Simulation summary

Within GFN1-xTB (tight binding), ordered AlAs0.4P0.6 in R3m ((0001) biaxial strain, ε = -1.5%) is found to have a strain energy E_s of 4.558 meV per atom and an average in-plane normal stress (+ tensile, − compressive) of -2.321 GPa. Within PET-OMat-S (machine-learned potential), Ta4CSb2P in P-3m1 is found to have an atomic volume of 18 Å^3/atom. Within PBEsol, ZnHf2N in Cmcm is found to have a compression modulus of 165 GPa. Within HSE12s, ordered Hf0.75Ti0.25N in I4/mmm is found to have an atomic volume of 11 Å^3/atom. Within HSE06, ZnIrCu2 in P4/mmm is found to have a density of states within about 0.2 eV of the Fermi energy of 0.392 states/eV per atom and an average Fermi velocity of 5.935 10⁵ m/s. Within r2SCAN, ordered Sr0.5Ca1.5Zn3Ga in R3m is found to have a density of states within about 0.4 eV of the Fermi energy of 0.458 states/eV per atom. MgGa in R-3m was studied in r2SCAN, where its product of resistivity and electron mean free path in the ab plane equals 7.528 10⁻¹⁶ Ω m² and its ρλ along the c-axis equals 9.917 10⁻¹⁶ Ω m². Within HSE06, Lu4PAsBiSb in P2/m is found to have a calculated band gap E_g of 0.0 eV. Na2InPS4 in I-42m was studied in r2SCAN (remark: doubtful), where its CBM effective mass equals 1.15 m0. CoAgSeS in Cm was studied in PBEsol, where its θ_D from the mean sound velocity equals 249.2 K. Within r2SCAN, dolomite-type MgSrC2O6 ((0001) biaxial strain, ε = -1%) is found to have a static ε_r of 9. MgSbSe2I in C2/m (-1.6% [100] uniaxial strain) was studied in r2SCAN (remark: without LO-TO splitting), where its highest optical phonon frequency at Γ equals 259 1/cm.